Calculated properties

tetragonal Mn2Co5SiB2 (space group P4/mbm)
functional: DFT-r2SCAN
ΔH_f: -0.35 eV per atom

cubic Sc4Ir7Si6 (space group Im-3m)
functional: DFT-r2SCAN
ΔH_f: -1.13 eV per atom